First-principles data

CH3F2NOS (P-1, #2), under an applied pressure of 0.5 GPa by r²SCAN+D3(BJ) -> CBM effective mass 1.07 m₀
C10H14O4Pt (P-1, #2), (001) in-plane biaxial strain of -2.4% by DD-RSH-CAM -> computed lowest direct band-gap energy E_dir 5.529 eV
AgPt3 (Pmm2, #25) by RPA@PBEsol (remark: doubtful: it includes the strain energy of another functional's geometry) -> heat of formation 0.04 eV per atom
Sn2Nb (Fddd, #70), (001) in-plane biaxial strain of -0.8% by DFT-r2SCAN -> electronic density of states near the Fermi level (within about 0.4 eV) 0.491 states/eV per atom, elastic strain energy 2.049 meV per atom, average in-plane normal stress (+ tensile, − compressive) -1.731 GPa
RhIrW6 (Pm-3, #200) by MACE-MPA-0 (machine-learned potential) -> Voigt–Reuss–Hill shear modulus 105.2 GPa, Young's modulus (Voigt–Reuss–Hill average) 286.6 GPa, C11 540.6 GPa, C12 249.4 GPa, C44 84.47 GPa, VRH Poisson's ratio 0.362
Cu2BeGeS4 (I-4, #82), (001) plane strained biaxially by -1.5%, remaining dimensions unchanged by PET-OMat-S+D3(BJ) (machine-learned potential) -> elastic strain energy 4.957 meV per atom, average in-plane normal stress (+ tensile, − compressive) -3.262 GPa
AlSn3La12 (P4/mmm, #123) by PET-OMat-S (machine-learned potential) -> atomic volume 31.8 Å^3/atom
C25H20BrNO3 (P1, #1), under an applied pressure of 1.5 GPa by rVV10 -> frequency of the lowest Γ-point optical mode (negative values denote imaginary frequencies) 22.78 cm⁻¹
Mo2WS3Se3 (Cm, #8) by DFT (LDA) (remark: doubtful: it includes the strain energy of another functional's geometry) -> heat of formation -0.88 eV per atom
PtTi3Si4 (Pm, #6) by DFT-PBEsol -> computed band gap 0.00 eV
Hf5Te4 (I4/m, #87), (001) in-plane biaxial strain of +0.5% by MS0 -> electronic density of states near the Fermi level (within about 0.2 eV) 0.533 states/eV per atom
GeCl2F2 (Fdd2, #43) by DD-r²SCANH -> computed lowest direct band-gap energy E_dir 8.990 eV
Sc2MgO (R-3m, #166) by DFT-PBEsol -> computed band gap 0.00 eV
Sn4Au2La3 (C2/m, #12) by PET-OMAD-S (machine-learned potential) -> heat of formation -0.80 eV per atom
Ga4ZnMnO8 (F-43m, #216), (111) plane strained biaxially by +2%, remaining dimensions unchanged by DFT-PBEsol -> max. atomic spin moment ms 4.381 μ_B, elastic strain energy 10.27 meV per atom, average in-plane normal stress (+ tensile, − compressive) 7.861 GPa
CsFeF6 (R-3) by PET-OMat-S (machine-learned potential) -> atomic volume 18.7 Å^3/atom